{"compound": "LaYSiSe", "space_group": "R3m", "system": "lattice parameters set to LaYGeSe values", "method": "r2SCAN", "resistivity times mean free path, ρλ (in the basal plane) [10⁻¹⁶ Ω m²]": 83.53, "resistivity times mean free path, ρλ (along c) [10⁻¹⁶ Ω m²]": 104.8}
{"compound": "Cu2ZnSnSe2S2", "space_group": "P-42_1m", "system": "(2,2) superlattice", "method": "r2SCAN", "volume [Å³ per atom]": 21.4}